First-principles data

At the HSE06-D3(BJ)//r²SCAN+rVV10 level, the etch step (*O)SiCl3 + HF(g) → *OH + SiCl3F(g) (HF breaking the last Si-O back bond; once the site has reacted with 2 HCl) on α-cristobalite SiO2(101) surface with a coverage of 4.9 Cl/nm² (simulation box with 1.63 nm² in-plane area) shows a lowest unoccupied level of the slab (after the step, with any gaseous product gone, relative to vacuum) of -1.56 eV.